Computed values

| Compound | System | Method | Remark | log₁₀ of the net reaction rate per surface site (s⁻¹) at 150 °C, side reactions ignored | log₁₀ of the net reaction rate per surface site (s⁻¹) at 250 °C, side reactions ignored | log₁₀ of the net reaction rate per surface site (s⁻¹) at 350 °C, side reactions ignored |
|---|---|---|---|---|---|---|
| clean ruthenium (0001) surface | reaction Hf(MeCp)2Me(OMe) → C14H19HfO* + H* (by C-H scission; Hf(MeCp)2Me(OMe) = methoxo(methyl)bis(methylcyclopentadienyl)hafnium) at a full inhibitor layer of (dimethylamino)trimethylsilane (bound by SiMe3(NMe2) → SiC5H14N* + ½ H2; 1.9 per nm²), supercell area 1.57 nm², p_gas = 10 Pa | transition-state theory on rev-vdW-DF2//r2SCAN+rVV10 | not checked against measurements; an unconfirmed saddle; assumes that the H is carried off; the inhibitors move aside, over an unknown barrier; with estimated vibrations | -7.3 | -6.7 | -6.4 |
| hydroxylated monoclinic ZrO2 (-111) surface with a bridging OH density of 4.5 nm⁻² | reaction O-H* + Ru(tmm)(CO)3 → O-Ru(CO)3(tmm·H)* (Ru(tmm)(CO)3 = tricarbonyl(trimethylenemethane)ruthenium) at a full inhibitor layer of aniline (bound by aniline + OH* → C6H6N* + H2O; 2.3 per nm²), less one molecule per cell,, supercell area 1.33 nm², p_gas = 10 Pa | transition-state theory on r2SCAN+rVV10 | not checked against measurements; other bonds change too; the product can fall back, so it assumes a further step that takes 1 s; with estimated vibrations | -11.3 | -11.7 | -12.0 |
| amorphous SiO2 with 4.1 OH per nm² | reaction O-H* + Ru(C6H6)(chd) → O-Ru(C6H6)(chd·H)* (Ru(C6H6)(chd) = (benzene)(1,3-cyclohexadiene)ruthenium) at a full inhibitor layer of (dimethylamino)trimethylsilane (bound by SiMe3(NMe2) + H* → SiC3H9* + C2H7N; 2.8 per nm²), less one molecule per cell,, 1.45 nm² cell, gas at 10 Pa | transition-state theory on rev-vdW-DF2//r2SCAN+rVV10 | not checked against measurements; an unconfirmed saddle; one patch of a glass that a learned potential made; the product can fall back, so it assumes a further step that takes 1 s; the slab has a lower form; with estimated vibrations | -18.5 | -17.9 | -17.4 |
| bare TiN(100) surface | reaction [C2H3O2]* + Hf(NMe2)4 → NMe2* + [C2H3O2]Hf(NMe2)3* (Hf(NMe2)4 = tetrakis(dimethylamido)hafnium) at a full inhibitor layer of acetic acid (bound by AcOH → C2H3O2* + ½ H2; 5.6 per nm²), less one molecule per cell,, supercell area 1.78 nm², p_gas = 10 Pa | transition-state theory on r2SCAN+rVV10 | not checked against measurements; its electronic state is in doubt; the product can fall back, so it assumes a further step that takes 1 s; with estimated vibrations | -13.7 | -15.0 | -15.9 |